First-principles data

yttrium scandium indium nitride (YScIn2N4) [R3m], biaxial ε∥ = +3%, (0001) plane; r2SCAN meta-GGA; unit cell dimension a: 3.429 Å; unit cell dimension c: 63.27 Å; mass per unit volume: 6.487 g/cm3; mean nearest-neighbour (NN) spacing: 2.359 Å; minimum first-shell coordination distance d_min of Sc: 2.307 Å; longest Sc–X distance (X = first-shell neighbor): 2.368 Å
SnPb5SeTe5 [Cm]; TPSS; calculated E_gap: 0.6 eV